* Si-O cleavage by aqueous HF/HCl in a Si(OH)2F-OSiH3 cluster representing SiO2, associative mechanism, 3 additional explicit waters, preformed etchant complex at 1 mol/L: LC-ωPBE-D3(BJ)/SMD//B3LYP-D4 (remark: this method missed its lab check; the change with temperature is unreliable) log10 of the Eyring rate per bond in s⁻¹ (80 °C, 1 mol/L of preassociated etchant) 3.8
* reaction NbCp(CO)4(g) + 11/3 SiH2I2(g) → NbSi2(s) + 5/3 SiI4(g) + 5/3 CH3CCH(g) + 4 CO(g) + 5/2 H2(g) + 2/3 HI(g): CCSD(T) with measured sublimation enthalpies and rev-vdW-DF2's formation energy of the solid reaction enthalpy at 298 K 2.49 eV